{"formula": "C (carbon)", "sg": "Fd-3m, no. 227", "case": "complex of the vacancy and substitutional oxygen, charge -1, spin 3/2, about Cs symmetry, nucleus: C with 3 C at 1.48 Å, with the most spin", "xc": "hybrid DFT (HSE06)", "remark": "the ground state is unsure", "smallest-magnitude principal value of the ¹³C hyperfine tensor [MHz]": 35.5, "intermediate-magnitude principal value of the ¹³C hyperfine tensor [MHz]": 35.8, "principal ¹³C hyperfine coupling constant of largest magnitude [MHz]": 113, "core polarisation term of the ¹³C isotropic HFCC [MHz]": -30.6}
{"formula": "4H-silicon carbide", "case": "carbon vacancy, 4H polytype, charge -1, spin 1/2, on the quasi-cubic site of C, about Cs symmetry, nucleus: C with 4 Si at 1.87 to 1.95 Å, 3.54 Å from the atom with the most spin, mean of 2 alike", "xc": "hybrid DFT (HSE06)", "smallest-magnitude principal value of the ¹³C hyperfine tensor [MHz]": 18.3, "intermediate-magnitude principal value of the ¹³C hyperfine tensor [MHz]": 18.6, "principal ¹³C hyperfine coupling constant of largest magnitude [MHz]": 28.1, "core polarisation term of the ¹³C isotropic HFCC [MHz]": -3.05}
{"formula": "diamond cubic Si", "sg": "Fd-3m", "case": "interstitial C next to interstitial N, charge 0, spin 1/2, about Cs symmetry, nucleus: C with 3 Si at 1.79 to 1.84 Å, part of the defect and with the most spin", "xc": "hybrid DFT (HSE06)", "smallest-magnitude principal value of the ¹³C hyperfine tensor [MHz]": 1.39, "intermediate-magnitude principal value of the ¹³C hyperfine tensor [MHz]": 2.49, "principal ¹³C hyperfine coupling constant of largest magnitude [MHz]": 149, "core polarisation term of the ¹³C isotropic HFCC [MHz]": -57.8}